DFT results

compound, space group, case, method, remark, result
ordered Hf0.5Ti0.5Cr2, "Pmma, #51", "(2,2) superlattice", PET-OMat-S (machine-learned potential), -, bulk modulus 194 GPa
ordered CsSn0.5Ge0.5I3, "Fm-3m, #225", "(1,1) superlattice", optB86b-vdW, doubtful: the gap is so narrow that the bands may be inverted, mean electron effective mass 0.07 m_e